{"formula": "clean Ta-terminated θ-TaN(0001)", "case": "etch step CH3Cl(g) → CH3 (on 3 Ta) + Cl (on 3 Ta) (CH3Cl breaking its C-Cl bond), in-plane supercell area: 0.89 nm2", "xc": "r2SCAN+rVV10", "remark": "the surface is metastable, as it has a lower form", "Cl-C separation at the saddle point (bond broken in the reaction) [angstrom]": 2.16, "lower bound on the imaginary-mode wavenumber of the transition state [cm^-1]": 137}